Calculated properties

Within PET-OMAD-S (machine-learned potential), cubic MoWNbTa [F$\bar{4}$3m] (remark: without LO-TO splitting) is found to have a top optical phonon of 236 cm⁻¹. trigonal In$_{3}$NAs$_{2}$ [P3m1] (+3% uniaxial strain along [0001]) was studied in PBEsol (remark: doubtful), where its resistivity from phonons at 300 K (in the basal plane) equals 62.10 μΩ cm, its resistivity from phonons at 300 K (along c) equals 149.0 μΩ cm, its electron-phonon coupling constant λ equals 0.166 and its electrons' mean free path at 300 K equals 11.53 nm. orthorhombic barium monoaluminate [Ama2] (+1% biaxial strain in the (001) plane) was studied in AM05, where its energy relative to the unstrained cell equals 1.676 meV/atom and its mean in-plane stress, positive in tension equals 1.766 GPa. SnMnNa₂S₄ [I-4, no. 82] was studied in r2SCAN, where its volume equals 25.4 Å³ per atom.